Compound & Symmetry & System & Theory & Remark & Result \\
\hline
dysprosium magnesium sulfide Dy4MgS7 & Cm, No. 8 & - & r²SCAN & 4f moments left out & net moment 0.00 μB per atom \\
AuAsO4 & C2/c & - & r2SCAN+U & - & calculated least direct gap 2.44 eV \\
Ca2Ge3O8 & C2/m, No. 12 & - & PBEsol, with HSE06's band energies & - & acoustic phonons' share of the electrons' resistance, to the nearest 5% 5 %; momentum relaxation time of electrons 35 fs; electron mobility from full matrix elements, along the best axis 190 cm²/(V s); size of the Seebeck coefficient with 10¹⁸ electrons per cm³, by that model 320 μV/K; electrons' density-of-states mass on HSE06's bands 0.39 mₑ; weighted electron mobility, the mobility times the density-of-states mass to the power 3/2 38 cm²/(V s) \\
NdCoSi & P4/nmm & no spin & r²SCAN & - & energy of formation -0.64 eV per atom \\